DFT results

compound; symmetry; case; theory; result
rhombohedral bismuth selenide; No. 166; two-dimensional crystal, 2 layers; PBEsol+D3(BJ); ionization potential (IP) 5.52 eV
ordered W0.5Mo0.5SSe; No. 8; two-dimensional crystal, 2 layers; PBE+D3(BJ); energy of cleavage 0.56 J/m^2
PbSi9; R3m; (11-20) surface, 5.9 Å film; LDA; E_vac − E_CBM 4.22 eV
NbRu5Ti4; No. 83; -; GGA-PBEsol; B_0 239 GPa